Computed values

Q: What does DFT (PBEsol) give for CsIBr (Cm, #8)?
A: The cell volume per atom is 50 Å^3/atom.

Q: What does GW (G0W0 from HSE06) give for SbSc₃Se₆ (P2₁/m, #11)?
A: The computed direct band gap is 1.929 eV.

Q: What does r2SCAN+D4 give for CSe₂ (P4₂/mnm, #136) (remark: doubtful)?
A: The directionally averaged hole effective mass (harmonic mean) is 1.383 m_0.

Q: What does DFT (r2SCAN) give for Zr₃S (P6₃22, #182)?
A: The single-crystal elastic constant C44 is 44.38 GPa, the isotropic Poisson ratio (VRH) is 0.347, the longitudinal wave velocity of the polycrystalline aggregate is 5.390 km s⁻¹, the polycrystalline transverse sound velocity is 2.611 km s⁻¹ and the Debye temperature (elastic) is 312.8 K.